DFT results

| crystal | symmetry | case | theory | remark | result |
|---|---|---|---|---|---|
| β-Si3N4 | P63/m | interstitial Zn, neutral, 1e20 defects/cm³, averaged over directions | HSE06 (partly with r2SCAN force constants) + T-matrix and Boltzmann transport | the same calculation in r2SCAN missed its lab check; this method makes the pure crystal's conductivity far too high; rough, as an atom is too loosely held to be harmonic | LTC at 300 K with the defect modelled as massless and altering only the interatomic force constants 124 W/(m K) |
| amorphous oxide of Ga and Zn in the atomic ratio 1:5 | - | Zn atom (bonded to 3 O; to 4 O without the defect; 2.43 Å from the defect) at an O vacancy holding one H (charge +1; as H on metal; the missing O was bonded to 5 Zn; nearest metals Zn at 2.1 Å, Zn at 2.1 Å, Zn at 2.4 Å, Zn at 2.4 Å and Zn at 2.8 Å) | DFT-r2SCAN | such values missed their lab check; a learned potential made the glass | C_Q(⁶⁷Zn) 53.1 MHz; quadrupolar asymmetry parameter ηQ 0.60 |
| CH2CNCCH adsorbed on Co/Si-terminated CoSi2(110) | - | - | RPBE//rev-vdW-DF2 | the same calculation in rev-vdW-DF2 missed its lab check | adsorbate binding energy (negative = attractive) -2.60 eV; energy of formation from CH4(g), NH3(g) and H2(g) 7.05 eV |
| interstitial H near the a-La2O3/a-HfO2 interface | - | on the a-La2O3 side, 1.2 Å from interface 1, bonds: 1 O at charge +1, 3 La at charge -1 | DFT-HSE06 | one site in one model; a metastable level; includes a wider rearrangement of the stack; the H stays a proton, with its electrons on the stack's own atoms; not converged with the cell's size; this method missed its lab check | E(0/-1) − EV, with EV of amorphous HfO2 2.61 eV; E_CBM(a-HfO2) − ε(0/-1) 2.95 eV |
| amorphous Ga2O3 | - | Ga atom (bonded to 5 O; 3.69 Å from the defect) at an O vacancy holding one H (charge -1; as H on metal; the missing O was bonded to 3 Ga; nearest metals Ga at 1.4 Å, Ga at 1.7 Å, Ga at 2.1 Å, Ga at 3.1 Å and Ga at 3.5 Å) | DFT-r2SCAN | such values missed their lab check; a learned potential made the glass; metals trap two of the electrons; the sign means little, as η is near 1 | ⁷¹Ga quadrupole coupling C_Q (eQV_zz/h) -18.7 MHz; quadrupolar asymmetry parameter ηQ 0.96 |
| SiHI3(ads) → SiHI2(ads) + I(ads) on tetragonal MoSi2(110) (Mo/Si termination) | - | - | r2SCAN+rVV10//rev-vdW-DF2 | not checked against measurements | energy of reaction with all species adsorbed separately -0.61 eV |
| amorphous In-Ga-Zn oxide (In:Ga:Zn = 2:1:2) | - | O atom (bonded to 2 In and 1 Zn; to 3 In and 1 Zn without the defect; 2.81 Å from the defect) at an O vacancy holding one H (charge -1; as H on metal; the missing O was bonded to 3 In and 1 Ga; nearest metals Ga at 1.8 Å, In at 2.2 Å, In at 2.4 Å, In at 2.5 Å and Ga at 3.4 Å) | HSE06 on r2SCAN geometries | such values missed their lab check; a learned potential made the glass; it may ionize in a larger cell; metals trap two of the electrons, and in HSE06 such forms are almost never as stable as charge +1 | nuclear quadrupole coupling constant C_Q of ¹⁷O 4.60 MHz |
| gas-phase formation of Ir(CH3O)3F3 and HF from Ir(CH3O)2F4 and CH3OH by protonolysis | - | - | ωB97X-D3(BJ) | - | ΔS≠ at 298 K and 1 bar, quartet spin surface, from separated reactants -141.0 J/(mol K); zero-point term in ΔH‡ for the quartet pathway, referenced to separated reactants -9.1 kJ/mol |
| BAs | F-43m | under [100] uniaxial compressive stress | DFT-r2SCAN | - | lateral strain ε_lat normal to the plane containing the load axis and [010] at 12% longitudinal compressive strain 3.4 %; lateral strain ε_lat normal to the plane containing the load axis and [010] at 14% longitudinal compressive strain 4.2 %; lateral strain ε_lat normal to the plane containing the load axis and [010] at 16% longitudinal compressive strain 5.1 %; lateral strain ε_lat normal to the plane containing the load axis and [010] at 18% longitudinal compressive strain 6.0 %; lateral strain ε_lat normal to the plane containing the load axis and [010] at 20% longitudinal compressive strain 7.0 %; lateral strain ε_lat normal to the plane containing the load axis and [010] at 22% longitudinal compressive strain 8.1 % |
| Ir(hfac)(CO)2* → Ir(CF3C(O)CC(CF3)O)(CO)2* + H* on Ir(111) + 11.2 Al/nm² | - | 1.61 nm² cell, hfac: hexafluoroacetylacetonate | r2SCAN+rVV10//rev-vdW-DF2 | the same calculation in rev-vdW-DF2 missed its lab check on clean surfaces' barriers; the surface itself rearranges; the layer rearranges into a higher form than its reference, and a lower one may exist; the search may have missed a lower arrangement of the layer; only an estimate, as no saddle converged; further bonds break past the saddle | apparent activation barrier, referenced to the gas-phase reactant -3.95 eV |
| tetragonal SrTiO3 | I4/mcm | Pd on Ti's site, charge -1, spin 1/2, about C1 symmetry, nucleus: Sr with 12 O at 2.56 to 2.90 Å, 3.39 Å from the atom with the most spin | DFT-HSE06 | some of the distortion may be the host's own; the sign means little, as η is near 1 | ⁸⁷Sr quadrupole coupling e²Qq/h -12.7 MHz; electric field gradient asymmetry parameter 0.95 |
| Si2N2O | Cmc21 | F on O's site next to F on O's site, charge -1, spin 1/2, about Cs symmetry, nucleus: Si with 3 N at 1.77 to 1.80 Å and 2 F at 1.89 to 1.91 Å, with the most spin, mean of 2 alike | DFT-HSE06 | this charge is never the stable one | N↑ − N↓ in the atom's Voronoi cell 0.260 electrons; site-projected net spin of s character (PAW sphere) 0.032 electrons; p-orbital spin population in the atom's PAW sphere 0.060 electrons; Nd↑ − Nd↓ in the atom's PAW sphere 0.022 electrons |
| (110) SrTiO3/SrHfO3 perovskite SL | - | layer thicknesses of 1 and 3 cation planes, no external stress, P21 phase, pseudocubic a ≤ b | r2SCAN+rVV10 | not checked against measurements | cell parameter a 4.028 Å; b lattice parameter 4.029 Å; cell length c 4.059 Å; volume per formula unit 65.88 Å^3; average M–X–M angle between connected octahedra 159.9 deg; maximum angular distortion of the unit cell from 90° 0.1 deg |
| Nb4N3 | I4/mmm | vacancy-mediated migration of Ir, Nb sublattice, paired with V_Nb, rich limits at the elemental references or the onset of spontaneous vacancy formation, other compounds not considered | DFT-r2SCAN | this method missed its lab check; diffusion in real samples may be far faster | activation energy of diffusion with equilibrium vacancies, Nb-rich 4.72 eV; activation energy of diffusion with equilibrium vacancies, N-rich 3.09 eV |
| the reaction NiCl2* → NiCl* + Cl* on Ni-terminated δ-Ni2Si(100) (axes b < a < c) precovered with 7.6 CH3 per nm² | - | 1.05 nm² cell | r2SCAN+rVV10//rev-vdW-DF2 | this method puts whole depositions too far uphill; the surface itself rearranges; the layer rearranges into a higher form than its reference, and a lower one may exist; the search may have missed a lower arrangement of the layer | energy of reaction with all species adsorbed separately -0.37 eV |
| reaction Zr(cyclo[CCHCHCHCH])Cl3* → ZrCl3* + cyclo[CCHCHCHCH]* on Si-terminated ZrSi2(021) (axes c < a < b) | - | - | rev-vdW-DF2 | this method missed its lab check; close to its periodic image, so may depend on the cell's size; DFT didn't follow the whole path | activation energy from the adsorbed reactant 0.84 eV |
| non-crystalline HfO2 bearing 6.7 OH nm⁻², then with Cl in place of OH at 6.7 nm⁻² | - | recoil ejection of HfCl from the surface, kick along the outward surface normal applied to HfCl as a unit, bridging ligands included, 3 Hf-O, 3 Hf-Cl and 1 Cl-Hf surface bonds, Hf 3.66 Å beneath the topmost atom, 1.19 nm² supercell, T = 0 K | RPBE on r2SCAN geometries | not checked against measurements; a learned potential made the glass | energy required to fully detach neutral HfCl without re-optimisation of either fragment 16.47 eV |
| amorphous SiO2 surface carrying 4.1 × 10¹⁴ OH/cm² | - | band of the C-H stretch of CH bonded to two C and Ru (4 modes per cell) at the reacting site before the step O-H* + O-Ru(EtCp)* → (O)2Ru* + EtCpH (earlier: Ru(EtCp)(dmpd) binds at O-H and loses dmpd as Hdmpd; dmpd = 2,4-dimethylpentadienyl), slab model with a cell area of 1.5 nm² | r2SCAN+rVV10 | one small patch, and a learned potential made the glass | mean internuclear distance r of the bonds taking part in the stretch 1.081 Å; Cartesian force constant of the bonded pair projected onto the bond axis 33.6 eV/Å² |
| Pd2Si | P-62m | bound Cl–vacancy pair, with the vacancy on the Pd site,, lowest of the inequivalent Pd sites, Cl with 6 Pd and 5 Si neighbours, host Si displaced from lattice sites, vacancy formation included, Cl referenced to Cl2 gas, removed Pd to the pure element | DFT-r2SCAN | not checked against measurements | dissolution energy neglecting zero-point vibrations 2.38 eV; ZPE-corrected solution energy 2.39 eV |
| Mo(110)-(2×1)-O (θ = 1/2, 3-fold hollow sites) | - | Cl atom (bonded to 3 Mo of the surface) of reacted WCl5 (split into Cl4W (on Mo and O) and Cl (on Mo)), at a coverage of 0.89/nm² | r2SCAN on r2SCAN+rVV10 geometries | other products may be lower | Bader charge on Cl in the ground state -0.53 e; Bader atomic charge q(Cl) in the core-hole final state, hole charge counted -0.03 e; Bader electrons gained by the adsorbate upon core-hole creation (overestimates the charge transfer) 0.56 |
| NbN | P-6m2 | Cr_Nb center | RPBE on r2SCAN geometries | not checked against measurements | Cr impurity formation energy, referenced to bulk Cr and bulk Nb 1.81 eV |
| SiH3N(CH3)2 adsorbed on Si-terminated PtSi(011) (axes b < a < c) precovered with 6.3 Cl per nm² | - | 1.58 nm² cell | RPBE//rev-vdW-DF2 | the same calculation in rev-vdW-DF2 missed its lab check on clean surfaces; it binds differently on the clean surface | ΔΔE_ads vs. clean surface (positive = weaker binding) 0.61 eV |
| Pca2₁ ZrO2 with Sc on 9.38% and V on 9.38% of the cation sites | - | fully relaxed, one Zr26Sc3V3O64 SQS, uniform switching through the tetragonal P4_2/nmc structure | DFT-PBEsol | the same calculation in r2SCAN+rVV10 missed its lab check; real films switch at far lower fields | Ec,int from the path's maximum slope, forward direction 6.2 MV/cm; intrinsic coercive field from the maximum slope of the switching path, backward 9.4 MV/cm |
| clean anatase TiO2(101) | - | C atom (bonded to 2 F and 2 C; one of 4 alike) of intact adsorbed octafluorocyclobutane, at a coverage of 0.86/nm² | r2SCAN on r2SCAN+rVV10 geometries | - | Bader charge on C in the ground state 1.33 e; Bader atomic charge q(C) in the core-hole final state, hole charge counted 0.42 e; Bader electrons gained by the adsorbate upon core-hole creation (overestimates the charge transfer) 0.04; CLS_max − CLS_min for C 1s over like atoms (initial state) 0.24 eV |